Calculated properties

crystal & case & method & remark & shortest bond from adsorbate C to surface O [Å] \\
\hline
enol form of acetylacetone adsorbed on the clean RuO2(110) surface & coverage 0.85 per nm², intact & rev-vdW-DF2 & at best metastable, as a reacted form is lower in r2SCAN+rVV10 & 1.37 \\